Simulation summary

r2SCAN with semicore states run on amorphous phase of In-Ga-Zn-O with 4:1:1 cation stoichiometry, In atom (bonded to 5 O at 2.09 to 2.20 Å), defect-free, quenched sample 4 (remark: such values missed their lab check, which had only other elements; a learned potential made the glass) finished: ¹¹⁵In NQCC (C_Q) = 348 MHz
PBE0-D3(BJ)//ωB97X-D3(BJ) run on the gas-phase dissociative ionization e⁻ + FeH → Fe + H⁺ + 2 e⁻ (remark: not checked against measurements) finished: thermochemical threshold at 0 K = 15.65 eV
HSE06 + Boltzmann transport with a constant relaxation time run on SrHg2Sn2 (C2/m), r2SCAN structure, axes b < c < a (remark: the same calculation in r2SCAN missed its lab check on Hall coefficients for a constant mean free path; a component's sign depends on the scattering that is assumed) finished: low-field ordinary Hall constant at 295 K, averaged over field directions (positive if hole-like) = -0.924 ×10⁻¹⁰ m³/C
transition-state theory on optB88-vdW//r2SCAN+rVV10 (no better than guessing on published processes) run on bare W(110) as against amorphous SiO2 with 4.1 × 10¹⁴ OH/cm², initial uptake of trichloro(cyclopentadienyl)hafnium after the inhibitor acetylacetone (enol) (100 Pa; a full layer wherever it stays), precursor at 10 Pa (remark: r2SCAN+rVV10 missed its lab check on sticking probabilities; first steps on ideal surfaces, not a film's selectivity; one patch of a glass that a learned potential made; the limits are for a further step that takes 1 s or no time; the slab has a lower form; this approach missed its lab check on selectivity; uptake on SiO2 may be too low; uptake on W(110) is rough) finished: lower limit of the common logarithm of the W(110)-to-SiO2 uptake-rate ratio at 150 °C = -22.2, lower limit of the common logarithm of the W(110)-to-SiO2 uptake-rate ratio at 250 °C = -19.2, lower limit of the common logarithm of the W(110)-to-SiO2 uptake-rate ratio at 350 °C = -18.1, upper limit of log10 of the uptake rate on W(110) over that on SiO2 at 150 °C = -20.4, upper limit of log10 of the uptake rate on W(110) over that on SiO2 at 250 °C = -16.7, upper limit of log10 of the uptake rate on W(110) over that on SiO2 at 350 °C = -13.9
PBEsol run on SrTiO3 (perovskite), (111) film clamped to the lattice of CaRuO3, space group P-1, pseudocubic axes a ≤ b ≤ c, single domain at 0 K and fixed strain (remark: the same calculation in r2SCAN+rVV10 missed its lab check; a very soft mode makes the permittivity uncertain normal to the film; functionals disagree over twofold along one direction; omits the quantum motion that keeps real SrTiO3 non-polar) finished: mean static dielectric constant ε0 = 470, out-of-plane static dielectric constant = 750, static dielectric constant ε0 in the a direction = 510, b-axis static dielectric constant = 479, static εr along c = 421
ωB97M-V//ωB97X-D3(BJ) run on the gas-phase dissociative ionization e⁻ + RuFCl2 → RuCl2⁺ + F + 2 e⁻ (remark: not checked against measurements) finished: thermochemical threshold at 0 K = 13.03 eV
ωB97M-V//ωB97X-D3(BJ) run on the gas-phase ligand exchange AlF3 + SiCl4 → AlClF2 + SiCl3F (remark: not checked against measurements) finished: H(products) − H(reactants) at 298 K = -29.5 kJ/mol, ΔrG(100 °C, 1 bar) = -37.6 kJ/mol, ΔrG(200 °C, 1 bar) = -39.8 kJ/mol, ΔrG(300 °C, 1 bar) = -41.9 kJ/mol, ΔrG(400 °C, 1 bar) = -44.1 kJ/mol
HSE06 on r2SCAN geometries run on amorphous InGaZnO4 with a low mass density of 5.24 g cm⁻³, O atom (neighbours Ga at 1.80 Å (which has 4 O), Zn at 1.92 Å (4 O), Zn at 1.94 Å (2 O); 2.68 Å from the defect) at an O vacancy (charge 0; the missing O was bonded to 1 Ga and 2 Zn; nearest metals Zn at 1.4 Å, Zn at 1.6 Å, Ga at 1.6 Å, Zn at 3.5 Å and Ga at 3.6 Å) (remark: such values missed their lab check; a learned potential made the glass) finished: ¹⁷O C_Q = 5.29 MHz, asymmetry ηQ of the quadrupole coupling tensor = 0.82
rev-vdW-DF2//r2SCAN+rVV10 run on Rh(111) with a terrace Cl density of 1.0 per nm², etch step *Rh + *Cl → RhCl(g) (the Rh is an adatom, and takes Cl from the terrace), 0.99 nm² cell (remark: not checked against measurements; its electronic state is in doubt; r2SCAN+rVV10's magnetism here may be an artefact) finished: forward activation energy = 0.25 eV, activation energy of the reverse reaction, measured from the adsorbed products = 0.27 eV
TASK on r2SCAN geometries run on 4H-SiC (P63mc) with In on 2.08% of the C sites (1.0×10²¹ cm⁻³), periodic array of neutral dopants, site beside 4 Si (hexagonal), at the undoped r2SCAN lattice, site symmetry 3m, no spin-orbit coupling (remark: not checked against measurements; another form is close in energy, and other methods may prefer it) finished: calculated mean energy of the second-lowest minority-spin In p level in the gap (above the valence band edge) = 1.88 eV, calculated bottom of the second-lowest minority-spin In p level in the gap (above the valence band edge) = 1.77 eV, calculated top of the second-lowest minority-spin In p level in the gap (above the valence band edge) = 1.96 eV, filling of the second-lowest minority-spin In p level in the gap = 50 %, share on In of the second-lowest minority-spin In p level in the gap = 32 %
r2SCAN+rVV10//rev-vdW-DF2 run on reaction MoO2Br2(g) + H2(g) → Mo(s) + O2(g) + 2 HBr(g) (remark: this method missed its lab check, putting depositions too far uphill) finished: reaction energy (electronic) = 5.43 eV, ΔG_rxn (200 °C, each gas at 1 bar) = 4.74 eV, ΔG_rxn (300 °C, each gas at 1 bar) = 4.61 eV, ΔG_rxn (400 °C, each gas at 1 bar) = 4.48 eV
LAK on r2SCAN geometries run on amorphous In-Zn oxide (In:Zn = 1:5), Zn atom (neighbours O at 1.91, 1.96, 2.01 and 2.02 Å; nearest metal In at 2.86 Å; 4.79 Å from the defect) at an O vacancy (charge +1; the missing O was bonded to 4 Zn; nearest metals Zn at 1.8 Å, Zn at 2.1 Å, Zn at 2.3 Å, Zn at 2.6 Å and Zn at 3.6 Å) (remark: not checked against measurements; a learned potential made the glass; it may ionize in a larger cell; the isotropic part lacks core polarization; this form is never the stable one in HSE06) finished: Fermi contact term a_iso for ⁶⁷Zn = 15.0 MHz, ⁶⁷Zn hyperfine coupling Axx (smallest-magnitude principal value) = 13.9 MHz, intermediate-magnitude principal value of the ⁶⁷Zn hyperfine tensor = 14.3 MHz, largest-magnitude ⁶⁷Zn A-tensor principal component = 16.7 MHz
r2SCAN+rVV10 run on gaseous phosphoryl chloride (POCl3), O atom (bonded to P), isolated molecule finished: r(O-P) = 1.45 Å
r2SCAN run on La2Rh3Si5 (Ibam), r2SCAN structure, axes c < a < b finished: G/A (ballistic) across (001) = 0.355 ×10¹⁵ S/m², G/A (ballistic) across (100) = 0.237 ×10¹⁵ S/m², G/A (ballistic) across (010) = 0.289 ×10¹⁵ S/m², G/A (ballistic) across (110) = 0.270 ×10¹⁵ S/m², G/A (ballistic) across (101) = 0.328 ×10¹⁵ S/m², G/A (ballistic) across (011) = 0.344 ×10¹⁵ S/m²
B2GP-PLYP-D3(BJ)//ωB97X-D3(BJ) run on gas-phase dissociative electron attachment e⁻ + EtPO3H2 → CH3CH2PO2OH⁻ + H, parent molecule: ethylphosphonic acid (remark: not checked against measurements) finished: thermochemical threshold at 0 K = 0.78 eV
PBEsol (partly with r2SCAN force constants) + T-matrix and Boltzmann transport run on 3C-SiC (F-43m), vanadium dopant on a silicon site, charge +1, no free-carrier scattering, 1e20 defects/cm³ (remark: the same calculation in r2SCAN missed its lab check on dopants that give free carriers; the defect's scattering is probably a little low; from a small supercell, whose images affect the defect strongly) finished: avg. phonon-defect scattering rate (ΔIFC only, f = 2 THz) = 0.14 ns⁻¹, avg. phonon-defect scattering rate (ΔIFC only, f = 3 THz) = 0.74 ns⁻¹, avg. phonon-defect scattering rate (ΔIFC only, f = 4 THz) = 2.4 ns⁻¹, avg. phonon-defect scattering rate (ΔIFC only, f = 6 THz) = 11 ns⁻¹, avg. phonon-defect scattering rate (ΔIFC only, f = 8 THz) = 38 ns⁻¹, avg. phonon-defect scattering rate (ΔIFC only, f = 12 THz) = 37 ns⁻¹
RPBE//rev-vdW-DF2 run on atomic N adlayer on Ir(111), 1.03 nm² cell finished: ΔEf per adsorbate at 13.6 nm^-2 vs. N2(g), mean = 1.14 eV, ΔEf per adsorbate at 15.5 nm^-2 vs. N2(g), mean = 1.29 eV
HSE06 run on Hf0.5Zr0.5O2 (polar orthorhombic Pca2₁) doped with Sb on 6.25% of the cation sublattice and charge-balanced by vacancies on 1.56% of O sites, stress-free, one quasi-random Hf15Zr15Sb2O63 cell, single domain, axis 1 the long one and 3 along the polarization as counted from fluorite (remark: not checked against measurements) finished: piezo coefficient d33 = -1.3 pm/V, piezo coefficient d31 = -4.3 pm/V, piezo coefficient d32 = -1.8 pm/V, piezo coefficient d15 = -4.6 pm/V, piezo coefficient d24 = 6.4 pm/V, d33,f of a substrate-clamped film along the c axis = -3.02 pm/V
TASK on r2SCAN geometries run on F-43m 3C-SiC with 1.56% Ga occupancy of the Si site (7.6×10²⁰ cm⁻³), periodic array of neutral dopants, at the undoped r2SCAN lattice, no spin-orbit coupling (remark: not checked against measurements) finished: Ev(doped) − Ev(undoped) for the lowest sublevel of the split edge = -0.325 eV, share of the valence-band-edge spectral weight in the lowest split level = 16 %, energy of the second-lowest VBM-derived level in the doped crystal relative to the undoped VBM = 0.108 eV, spectral weight w of the second-lowest-lying state split from the VB edge = 83 %
scalar-relativistic LDA run on an isolated pair of neutral N and Os atoms, lowest electronic state found, relative to the separate atoms (remark: not checked against measurements; lacks spin-orbit coupling, which matters here) finished: pair potential V(r) at r = 1.4 Å = -5.905 eV, pair potential V(r) at r = 1.5 Å = -7.591 eV
LDA run on polar orthorhombic ZrO2 (space group Pca2_1) with 6.25% of the cations replaced by La and 3.12% by W, stress-free, one quasi-random Zr29La2WO64 cell finished: direction-averaged clamped-strain static permittivity = 26.6, clamped static relative permittivity along a (long axis) = 22.6, low-frequency dielectric constant along [010], clamped cell = 29.2, static k value along the polar c axis at fixed strain = 28.0
ωB97M-V//ωB97X-D3(BJ) run on gas-phase fragmentation of HNO⁺ to H⁺ and neutral NO (remark: not checked against measurements) finished: 0 K dissociation energy = 5.33 eV
r2SCAN run on Al on W's site in a stack of amorphous HfO2 between W(110) electrodes with 6.2 more O per nm², in the electrode's outer plane at interface 1, at a site bonded to 2 O + 6 W, 8.8×10¹³ per cm² (remark: one site in one model) finished: nearest-neighbour distance of the Al atom (Al–O) = 1.82 Å, Bader partial charge of Al = 1.84 e
scalar-relativistic PBE0 run on N–Si pair (neutral atoms, isolated), lowest electronic state found, relative to the separate atoms (remark: not checked against measurements) finished: pair potential V(r) at r = 0.4 Å = 505.9 eV, pair potential V(r) at r = 0.45 Å = 365.4 eV, pair potential V(r) at r = 0.5 Å = 270.2 eV, pair potential V(r) at r = 0.6 Å = 157.8 eV, pair potential V(r) at r = 0.7 Å = 99.17 eV, pair potential V(r) at r = 0.8 Å = 64.28 eV